First-principles data

compound  symmetry  case  functional  remark  result
cubic Cu$_3$AsS$_4$  #215  Sn substituting for As, 1 in 4  PBEsol  -  average DOS within approximately ±0.4 eV of the Fermi level 0.394 states/eV per atom
monoclinic W$_2$Ta  #11  -  r2SCAN+rVV10  -  average DOS within approximately ±0.4 eV of the Fermi level 0.454 states/eV per atom
orthorhombic CuIr$_3$Hf$_4$  #25  neutral missing Ir atom (site 1 of 3), 32-atom cell  r2SCAN+SOC  -  average DOS within approximately ±0.4 eV of the Fermi level 0.600 states/eV per atom
Ti2MoAl5  P4/mmm  neutral Ti-on-Al antisite (next to 8 Al and 4 Mo), 32-atom cell  LDA  -  average DOS within approximately ±0.4 eV of the Fermi level 0.734 states/eV per atom
trigonal Hf$_4$S$_4$SeTe$_3$  #156  Nb substituting for Hf (next to 3 S and 3 Se), 1 in 12  MS1  -  average DOS within approximately ±0.4 eV of the Fermi level 0.342 states/eV per atom
IrGe2  C2/m  neutral Ge vacancy (site 3 of 3), 36-atom cell  rev-vdW-DF2  -  average DOS within approximately ±0.4 eV of the Fermi level 0.415 states/eV per atom
D0c AlPt$_3$  -  Ge substituting for Pt (site 1 of 2), 16.7% Ge  LDA  -  average DOS within approximately ±0.4 eV of the Fermi level 0.422 states/eV per atom
cubic NiPt$_7$  #225  neutral B interstitial, 32-atom cell  LDA+U  doubtful: the cells may be in different spin or electronic states, so their differences needn't come from the stated change  average DOS within approximately ±0.4 eV of the Fermi level 0.999 states/eV per atom; spin polarization P close to the Fermi level -7.36 %; total spin moment m$_s$ of the cell 5.288 μ_B; highest spin magnetic moment among all atomic sites 1.326 μ_B
HfZr3NbN5  I4mm  neutral Hf vacancy, 50-atom cell  r2SCAN  doubtful: the cells may differ in a second way, such as a distortion that only some of them made, so their differences needn't come from the stated change  average DOS within approximately ±0.4 eV of the Fermi level 0.317 states/eV per atom
orthorhombic Sn$_3$Zn$_5$Sr$_2$  #35  -  HSE06  -  average DOS within approximately ±0.4 eV of the Fermi level 0.226 states/eV per atom
trigonal Al$_2$Ga$_4$Ag$_2$Mg$_3$  #164  neutral missing Ga atom (10-fold site), 44-atom cell  BEEF-vdW  -  average DOS within approximately ±0.4 eV of the Fermi level 0.272 states/eV per atom
monoclinic Ni$_3$Pt$_4$CoFe  #8  -  r2SCAN  -  average DOS within approximately ±0.4 eV of the Fermi level 0.837 states/eV per atom; spin polarization P close to the Fermi level -60.54 %; highest spin magnetic moment among all atomic sites 3.281 μ_B
TiIrSi  P31m  neutral Ti vacancy, 27-atom cell  HISS  doubtful: the average over energy may be far from the value at the Fermi level itself, and can even change the other way  average DOS within approximately ±0.4 eV of the Fermi level 0.322 states/eV per atom
Ba2Bi  I4/mmm  Sn substituting for Bi, 1 in 10  r2SCAN+SOC  doubtful: the average over energy may be far from the value at the Fermi level itself, and can even change the other way  average DOS within approximately ±0.4 eV of the Fermi level 0.457 states/eV per atom
Zr4V4RuNi3  Amm2  neutral H interstitial, 36-atom cell  SOGGA  -  average DOS within approximately ±0.4 eV of the Fermi level 1.078 states/eV per atom
cubic Au$_7$Pd  #225  neutral Pd interstitial, 32-atom cell  PBEsol  -  average DOS within approximately ±0.4 eV of the Fermi level 0.320 states/eV per atom
Ti2Rh2ZnCu  C2/m  -  r2SCAN  -  average DOS within approximately ±0.4 eV of the Fermi level 0.611 states/eV per atom
tetragonal Ti$_2$HfC$_2$N  #107  neutral missing C atom (next to 4 Hf and 2 Ti), 30-atom cell  r2SCAN  -  average DOS within approximately ±0.4 eV of the Fermi level 0.262 states/eV per atom
orthorhombic RuWNbTi  #47  neutral antisite W on the Nb sublattice, 32-atom cell  HSE06  -  average DOS within approximately ±0.4 eV of the Fermi level 0.471 states/eV per atom
Mo  Im-3m  -  r2SCAN+SOC  -  average DOS within approximately ±0.4 eV of the Fermi level 0.631 states/eV per atom
Hf2Zr2O  P4/mmm  -  PBEsol  -  average DOS within approximately ±0.4 eV of the Fermi level 0.795 states/eV per atom
tetragonal Cu$_2$LaSb$_2$S$_2$O$_4$  #139  neutral missing Sb atom, 44-atom cell  HSEsol  -  average DOS within approximately ±0.4 eV of the Fermi level 0.286 states/eV per atom
1T-VS2  P-3m1  Te substituting for V, 1 in 9  r2SCAN+D3(BJ)  -  average DOS within approximately ±0.4 eV of the Fermi level 0.345 states/eV per atom; spin polarization P close to the Fermi level 58.75 %; total spin moment m$_s$ of the cell 8.164 μ_B; highest spin magnetic moment among all atomic sites 1.588 μ_B
hexagonal Pt$_2$Te  #194  I substituting for Te, 1 in 8  rVV10  -  average DOS within approximately ±0.4 eV of the Fermi level 0.480 states/eV per atom